Formula & Functional & Remark & Result \\
\hline
the reaction AlCl* → Al* + Cl* on Ru(0001) & harmonic transition-state theory on optB88-vdW//rev-vdW-DF2 & the same calculation in rev-vdW-DF2 missed its lab check on barriers & log10(kf/s⁻¹) at 200 °C 5.7; log10(kf/s⁻¹) at 300 °C 6.8; log10(kf/s⁻¹) at 400 °C 7.6; log10 of the reverse rate constant in s⁻¹ at 300 °C, per site at unit coverages 9.4; base-10 logarithm of the reactive sticking coefficient at 300 °C 0.0 \\
reaction MoCpN(CO)2* → MoCpN(CO)* + CO* on Mo(110) & harmonic transition-state theory on optB88-vdW//rev-vdW-DF2 & the same calculation in rev-vdW-DF2 missed its lab check on barriers & log10(kf/s⁻¹) at 200 °C 2.7; log10(kf/s⁻¹) at 300 °C 4.6; log10(kf/s⁻¹) at 400 °C 5.9; log10 of the reverse rate constant in s⁻¹ at 300 °C, per site at unit coverages 7.5 \\